Simulation summary

When Cs2InCl5 in Cmcm is calculated with r²SCAN+rVV10, the enthalpy of formation is -1.98 eV per atom. When BaLaFe8 in I4/mmm is calculated with r²SCAN, the enthalpy of formation is 0.07 eV per atom.